First-principles data

r2SCAN+rVV10 predicts that the reaction Ca-O + H2O → Ca-OH + H-O of one molecule with one Ca-O bond in CaMgSi2O6 in the amorphous state (at one 2.36 Å bond picked as typical, with the attacked Ca bonded to 6 O, and the leaving O to 1 Si, 1 Mg and 1 Ca at angles of 104° and 129° to the bond, in the product) (remark: a learned potential made the glass; other bonds change too; the attacked bond doesn't fully break) has a leaving-group distance d(Ca–O_lg) at the attacked Ca of 2.67 Å, a Ca–O distance (attacked atom to the molecule's O) of 2.39 Å, an interatomic distance between the reacting molecule's O and the migrating H of 3.12 Å and a distance of the transferred hydrogen atom from the leaving oxygen atom of 1.01 Å.